Simulation summary

Q: What does MACE-MPA-0+D3(BJ) (machine-learned potential) give for a sheet of SnSSe (C2/m) (2 ML)?
A: The cleavage energy is 0.38 J/m².

Task: estimate the PBE+D3(BJ) result for a sheet of HfVS4 (P2/m) (1 layer).
Answer: cleavage energy 0.50 J/m²